Simulation summary

TiSnS3Se in P3m1, Sb substituting for S (site 1 of 3), under +1.6% of biaxial strain in the (0001) plane, 1 in 12
functional: HSE06+D3(BJ)
theoretical HOMO-LUMO gap: 0.000 eV
total magnetization of the cell: 1 Bohr magnetons
maximum spin magnetic moment on a single atom: 0.299 Bohr magnetons

Ga3AsSb2 in P3m1, Mg substituting for Ga (next to 1 As and 3 Sb), 1 in 12
functional: GGA-PBE
mean density of states in a window of roughly ±0.4 eV centred on E_F: 0.141 states/eV per atom

Ba₃HfTi₂O₉ in Pmm2, orthorhombic, vanadium replacing Ti, 1 of 4 replaced
functional: GGA-PBE
remark: doubtful
maximum spin magnetic moment on a single atom: 0.868 Bohr magnetons

CuGaTe2 in R-3m, Ag substituting for Cu, 1 in 7
functional: SevenNet-l3i5 (machine-learned potential)
energy of substitution: -0.07 eV